Calculated properties

Crystal & Symmetry & Theory & Spin moment at the Hf site [μ_B] & Spin moment at the Co site [μ_B] \\
\hline
C15 Co$_{2}$Hf & Fd-3m & DFT-PBEsol & 0.03 & 0.20 \\